{"compound": "trigonal Pd3As2S6", "space_group": "P-3m1", "method": "HSE06 with spin-orbit coupling", "computed band gap [eV]": 0.87}